Calculated properties

With r²SCAN, we obtain for Ca3 In2 Ni4 (C2/m, monoclinic) an imaginary dielectric function ε2 (interband only) at 0.5 eV of 67, an imaginary dielectric function ε2 (interband only) at 0.75 eV of 28, an imaginary dielectric function ε2 (interband only) at 1 eV of 16, an imaginary dielectric function ε2 (interband only) at 1.25 eV of 15, an imaginary dielectric function ε2 (interband only) at 1.5 eV of 15 and an imaginary dielectric function ε2 (interband only) at 2 eV of 13.
With r²SCAN, we obtain for Al2 Eu1 Ge2 (P-3m1, trigonal) an imaginary dielectric function ε2 (interband only) at 3 eV of 22 and an imaginary dielectric function ε2 (interband only) at 5 eV of 15.
With r²SCAN, we obtain for Cu1 Ga3 Ir4 Y2 (P-4m2, tetragonal) an imaginary dielectric function ε2 (interband only) at 0.5 eV of 52, an imaginary dielectric function ε2 (interband only) at 0.75 eV of 41, an imaginary dielectric function ε2 (interband only) at 1 eV of 37, an imaginary dielectric function ε2 (interband only) at 1.25 eV of 32, an imaginary dielectric function ε2 (interband only) at 1.5 eV of 26 and an imaginary dielectric function ε2 (interband only) at 2 eV of 21.
With r2SCAN+rVV10, we obtain for CsTl4Sb2 (Cmmm) an imaginary dielectric function ε2 (interband only) at 3 eV of 12 and an imaginary dielectric function ε2 (interband only) at 5 eV of 4.3.
Calculations on C1 Sc2 Sn2 Y2 (I4/mmm, tetragonal) with r²SCAN yield an imaginary dielectric function ε2 (interband only) at 0.5 eV of 21, an imaginary dielectric function ε2 (interband only) at 0.75 eV of 18, an imaginary dielectric function ε2 (interband only) at 1 eV of 20, an imaginary dielectric function ε2 (interband only) at 1.25 eV of 17, an imaginary dielectric function ε2 (interband only) at 1.5 eV of 18 and an imaginary dielectric function ε2 (interband only) at 2 eV of 20.
With r²SCAN, we obtain for Y5ScRh6 (Cmmm) an imaginary dielectric function ε2 (interband only) at 0.5 eV of 78, an imaginary dielectric function ε2 (interband only) at 0.75 eV of 42, an imaginary dielectric function ε2 (interband only) at 1 eV of 33, an imaginary dielectric function ε2 (interband only) at 1.25 eV of 19, an imaginary dielectric function ε2 (interband only) at 1.5 eV of 14 and an imaginary dielectric function ε2 (interband only) at 2 eV of 8.7.
Calculations on Au8 Sc1 Zn4 (I4/mmm, tetragonal) with r²SCAN yield an imaginary dielectric function ε2 (interband only) at 3 eV of 7.9 and an imaginary dielectric function ε2 (interband only) at 5 eV of 5.2.
Calculations on ThAl2 (Fd-3m) with r²SCAN yield an imaginary dielectric function ε2 (interband only) at 0.5 eV of 57, an imaginary dielectric function ε2 (interband only) at 0.75 eV of 47, an imaginary dielectric function ε2 (interband only) at 1 eV of 49, an imaginary dielectric function ε2 (interband only) at 1.25 eV of 52, an imaginary dielectric function ε2 (interband only) at 1.5 eV of 45 and an imaginary dielectric function ε2 (interband only) at 2 eV of 31.
With r2SCAN+rVV10, we obtain for Cu2 Se1 (C2/m, monoclinic) an imaginary dielectric function ε2 (interband only) at 3 eV of 8.2 and an imaginary dielectric function ε2 (interband only) at 5 eV of 7.9.
With r²SCAN, we obtain for Ag1 Ga2 Sr3 (Cmmm, orthorhombic) an imaginary dielectric function ε2 (interband only) at 3 eV of 6.4 and an imaginary dielectric function ε2 (interband only) at 5 eV of 4.2.
With r²SCAN, we obtain for Ag1 Ga5 Zn6 (Pmmm, orthorhombic) an imaginary dielectric function ε2 (interband only) at 0.5 eV of 116, an imaginary dielectric function ε2 (interband only) at 0.75 eV of 64, an imaginary dielectric function ε2 (interband only) at 1 eV of 61, an imaginary dielectric function ε2 (interband only) at 1.25 eV of 64, an imaginary dielectric function ε2 (interband only) at 1.5 eV of 54 and an imaginary dielectric function ε2 (interband only) at 2 eV of 31.
Calculations on Al3 Er2 Si2 (C2/m, monoclinic) with r²SCAN yield an imaginary dielectric function ε2 (interband only) at 0.5 eV of 35, an imaginary dielectric function ε2 (interband only) at 0.75 eV of 33, an imaginary dielectric function ε2 (interband only) at 1 eV of 32, an imaginary dielectric function ε2 (interband only) at 1.25 eV of 30, an imaginary dielectric function ε2 (interband only) at 1.5 eV of 30 and an imaginary dielectric function ε2 (interband only) at 2 eV of 29.
Calculations on La1 Rh2 Si2 (P4/nmm, tetragonal) with r²SCAN yield an imaginary dielectric function ε2 (interband only) at 0.5 eV of 52, an imaginary dielectric function ε2 (interband only) at 0.75 eV of 55, an imaginary dielectric function ε2 (interband only) at 1 eV of 45, an imaginary dielectric function ε2 (interband only) at 1.25 eV of 27, an imaginary dielectric function ε2 (interband only) at 1.5 eV of 15 and an imaginary dielectric function ε2 (interband only) at 2 eV of 13.
With r²SCAN, we obtain for SrZrZn4 (P6/mmm) an imaginary dielectric function ε2 (interband only) at 0.5 eV of 17, an imaginary dielectric function ε2 (interband only) at 0.75 eV of 21, an imaginary dielectric function ε2 (interband only) at 1 eV of 15, an imaginary dielectric function ε2 (interband only) at 1.25 eV of 16, an imaginary dielectric function ε2 (interband only) at 1.5 eV of 19 and an imaginary dielectric function ε2 (interband only) at 2 eV of 19.
Calculations on C1 Co1 Si1 Th1 (P4/nmm, tetragonal) with r²SCAN yield an imaginary dielectric function ε2 (interband only) at 0.5 eV of 9.9, an imaginary dielectric function ε2 (interband only) at 0.75 eV of 16, an imaginary dielectric function ε2 (interband only) at 1 eV of 14, an imaginary dielectric function ε2 (interband only) at 1.25 eV of 15, an imaginary dielectric function ε2 (interband only) at 1.5 eV of 14 and an imaginary dielectric function ε2 (interband only) at 2 eV of 12.
With r²SCAN, we obtain for Al2 Pd4 Sc1 Ti1 (P4/mmm, tetragonal) an imaginary dielectric function ε2 (interband only) at 3 eV of 9.0 and an imaginary dielectric function ε2 (interband only) at 5 eV of 10.
Calculations on Al1 Pd5 Sn1 (P4/mmm, tetragonal) with r²SCAN yield an imaginary dielectric function ε2 (interband only) at 0.5 eV of 21, an imaginary dielectric function ε2 (interband only) at 0.75 eV of 17, an imaginary dielectric function ε2 (interband only) at 1 eV of 25, an imaginary dielectric function ε2 (interband only) at 1.25 eV of 41, an imaginary dielectric function ε2 (interband only) at 1.5 eV of 35 and an imaginary dielectric function ε2 (interband only) at 2 eV of 25.
With r²SCAN, we obtain for Nb4 Ni1 Si1 (P4/mcc, tetragonal) an imaginary dielectric function ε2 (interband only) at 0.5 eV of 72, an imaginary dielectric function ε2 (interband only) at 0.75 eV of 53, an imaginary dielectric function ε2 (interband only) at 1 eV of 48, an imaginary dielectric function ε2 (interband only) at 1.25 eV of 44, an imaginary dielectric function ε2 (interband only) at 1.5 eV of 38 and an imaginary dielectric function ε2 (interband only) at 2 eV of 29.
With r²SCAN, we obtain for LaAgZn2 (Pnma) an imaginary dielectric function ε2 (interband only) at 0.5 eV of 96, an imaginary dielectric function ε2 (interband only) at 0.75 eV of 69, an imaginary dielectric function ε2 (interband only) at 1 eV of 38, an imaginary dielectric function ε2 (interband only) at 1.25 eV of 23, an imaginary dielectric function ε2 (interband only) at 1.5 eV of 20 and an imaginary dielectric function ε2 (interband only) at 2 eV of 20.
With r²SCAN, we obtain for Pt4Cu3 (C2/m) an imaginary dielectric function ε2 (interband only) at 3 eV of 11 and an imaginary dielectric function ε2 (interband only) at 5 eV of 5.1.
Calculations on In2Ga6Al (Cmmm) with r²SCAN yield an imaginary dielectric function ε2 (interband only) at 3 eV of 9.4 and an imaginary dielectric function ε2 (interband only) at 5 eV of 1.8.
With r²SCAN, we obtain for Ag2 O1 Sr4 (I4/mmm, tetragonal) an imaginary dielectric function ε2 (interband only) at 3 eV of 3.9 and an imaginary dielectric function ε2 (interband only) at 5 eV of 2.0.
Calculations on V2AlC MAX phase with r²SCAN yield an imaginary dielectric function ε2 (interband only) at 3 eV of 16 and an imaginary dielectric function ε2 (interband only) at 5 eV of 13.
Calculations on Ca1 Ga2 Ni1 Rh1 (I-4m2, tetragonal) with r²SCAN yield an imaginary dielectric function ε2 (interband only) at 3 eV of 9.5 and an imaginary dielectric function ε2 (interband only) at 5 eV of 3.7.
Calculations on Ti2RhCu (I4/mmm) with r²SCAN yield an imaginary dielectric function ε2 (interband only) at 0.5 eV of 74, an imaginary dielectric function ε2 (interband only) at 0.75 eV of 62, an imaginary dielectric function ε2 (interband only) at 1 eV of 46, an imaginary dielectric function ε2 (interband only) at 1.25 eV of 31, an imaginary dielectric function ε2 (interband only) at 1.5 eV of 24 and an imaginary dielectric function ε2 (interband only) at 2 eV of 13.
With r²SCAN, we obtain for Al5 Mn2 Nb1 (I4/mmm, tetragonal) an imaginary dielectric function ε2 (interband only) at 3 eV of 15 and an imaginary dielectric function ε2 (interband only) at 5 eV of 13.
Calculations on Ag3 Al2 Zn4 (C2/m, monoclinic) with r²SCAN yield an imaginary dielectric function ε2 (interband only) at 0.5 eV of 105, an imaginary dielectric function ε2 (interband only) at 0.75 eV of 68, an imaginary dielectric function ε2 (interband only) at 1 eV of 44, an imaginary dielectric function ε2 (interband only) at 1.25 eV of 30, an imaginary dielectric function ε2 (interband only) at 1.5 eV of 22 and an imaginary dielectric function ε2 (interband only) at 2 eV of 17.
Calculations on Au3 In1 Mg1 (Cm, monoclinic) with r²SCAN yield an imaginary dielectric function ε2 (interband only) at 3 eV of 7.3 and an imaginary dielectric function ε2 (interband only) at 5 eV of 3.9.
Calculations on Ir2 Mg3 Sr2 (C2/m, monoclinic) with r²SCAN yield an imaginary dielectric function ε2 (interband only) at 3 eV of 8.2 and an imaginary dielectric function ε2 (interband only) at 5 eV of 3.7.
Calculations on B2 Ir3 Na1 (P6/mmm, hexagonal) with r²SCAN yield an imaginary dielectric function ε2 (interband only) at 0.5 eV of 7.4, an imaginary dielectric function ε2 (interband only) at 0.75 eV of 16, an imaginary dielectric function ε2 (interband only) at 1 eV of 45, an imaginary dielectric function ε2 (interband only) at 1.25 eV of 27, an imaginary dielectric function ε2 (interband only) at 1.5 eV of 11 and an imaginary dielectric function ε2 (interband only) at 2 eV of 5.7.
With r²SCAN, we obtain for As2 C1 P1 Ti4 (P-3m1, trigonal) an imaginary dielectric function ε2 (interband only) at 3 eV of 14 and an imaginary dielectric function ε2 (interband only) at 5 eV of 12.
With r²SCAN, we obtain for Pt3 Rh1 Ti1 (C2/m, monoclinic) an imaginary dielectric function ε2 (interband only) at 3 eV of 24 and an imaginary dielectric function ε2 (interband only) at 5 eV of 7.1.